Calculated properties

DFT (r2SCAN) gives BaMg2AgGa (space group I4mm) a density of 4.597 g/cm³, a mean NN distance of 2.913 Å, an a of 4.770 Å, a c-axis lattice parameter of 11.54 Å and a ⟨dNN⟩ (Ag site, 5-fold coordination) of 2.849 Å. hybrid DFT (HSE06) predicts that Sn3CdZn2O6 (space group P3m1) has a DOS within ~0.4 eV of EF of 0.121 states/eV per atom. DFT-PBEsol gives Nb6MoW3 (space group Amm2) a cell volume per atom of 16.6 Å³/atom. r2SCAN+SOC predicts that In3AlP2Sb2 (space group P3m1) (lattice fixed to that of Ga3AlP2Sb2) has a DOS within ~0.2 eV of EF of 0.088 states/eV per atom. DFT (r2SCAN) predicts that Sr2Au2GeSi (space group P4mm) has a cell volume per atom of 24.7 Å³/atom. HSEsol+SOC predicts that Mg2AuIn (space group Fm-3m) has a DOS within ~0.2 eV of EF of 0.270 states/eV per atom. MACE-MPA-0 (machine-learned potential) predicts that Zn5STe4 (space group R3m) has a formation enthalpy of -0.52 eV per atom. hybrid DFT (HSE06) predicts that K4IBrCl2F4 (space group Amm2) (ε_biax = -1.5% in the (001) plane) has a computed bandgap of 3.20 eV.